Simulation summary

Crystal; Space group; System; Theory; Result
NbPt₃; Pm3̄m, #221; using the NbRh₃ cell parameters; LDA+SOC; density of states within about 0.2 eV of the Fermi level 1.223 states/eV per atom
CLaMo₂Si₂; P4/mmm, #123; +2.4% strain along the [110] axis, no transverse cell relaxation; vdW-DF3-opt2; "density of states within about 0.2 eV of the Fermi level 0.482 states/eV per atom; energy relative to the unstrained cell 8.758 meV/atom; uniaxial stress, positive in tension 7.116 GPa"
CoO₂Pd delafossite; -; (101̄0)-plane biaxial strain: +1.6%, cell clamped out of plane; DFT (LDA); "density of states within about 0.2 eV of the Fermi level 0.245 states/eV per atom; mean Fermi velocity 3.732 10⁵ m/s"
Hf3Ni; P4/mmm; -; LDA+SOC; "density of states within about 0.2 eV of the Fermi level 0.859 states/eV per atom; mean Fermi velocity 3.113 10⁵ m/s"
Au₂Ta; P6₃/mmc, #194; using the TaRh₂ cell parameters; HISS+SOC; density of states within about 0.2 eV of the Fermi level 0.408 states/eV per atom
Ba₄GeP; P4/mmm, #123; shear strain of +1.8% between the [110] and [001] directions; DFT-HSE06; "density of states within about 0.2 eV of the Fermi level 0.546 states/eV per atom; energy relative to the unstrained cell 0.329 meV/atom; shear stress 0.145 GPa"
YTiAu2Ge2; P3m1; -; AM05; "density of states within about 0.2 eV of the Fermi level 0.636 states/eV per atom; largest spin moment on one atom 0.000 μB"
Al₅Ir; Pmmm, #47; +2.4% (010) biaxial strain; HISS; "density of states within about 0.2 eV of the Fermi level 0.298 states/eV per atom; energy relative to the unstrained cell 11.11 meV/atom; mean in-plane stress, positive in tension 5.050 GPa"
CN₃Ti₄; P3̄m1, #164; -; DFT-r2SCAN; density of states within about 0.2 eV of the Fermi level 0.330 states/eV per atom
Hf2Pt3; I4/mmm; -; DFT-HSE06; density of states within about 0.2 eV of the Fermi level 0.325 states/eV per atom
Au2ZnSnTe4; I-42m; -; DFT-HSE06; density of states within about 0.2 eV of the Fermi level 0.033 states/eV per atom
IrTa; Cmmm, #65; -; DFT-r2SCAN; "density of states within about 0.2 eV of the Fermi level 0.699 states/eV per atom; mean Fermi velocity 4.899 10⁵ m/s"
SnGe3C2; P3m1; at 5 GPa; DFT (LDA); density of states within about 0.2 eV of the Fermi level 0.142 states/eV per atom
Fe₂MnSi; Fm3̄m, #225; shear strain of +1.2% between the [110] and [001] directions; DFT-PBEsol; "density of states within about 0.2 eV of the Fermi level 0.996 states/eV per atom; mean Fermi velocity 1.347 10⁵ m/s; spin polarisation near the Fermi level 98.12 %; largest spin moment on one atom 2.409 μB; energy relative to the unstrained cell 0.876 meV/atom; shear stress 2.224 GPa"
CdPd₂Zr; Fm3̄m, #225; -; MS2; "density of states within about 0.2 eV of the Fermi level 0.611 states/eV per atom; mean Fermi velocity 5.169 10⁵ m/s"
InTa₃; P6₃/mmc, #194; -; HSE03; density of states within about 0.2 eV of the Fermi level 1.009 states/eV per atom